- Ti2TaNbNi2Ge10 (space group I4/mmm): r2SCAN meta-GGA (remark: doubtful: it includes the strain energy of another functional's geometry) E_f 0.0 eV atom⁻¹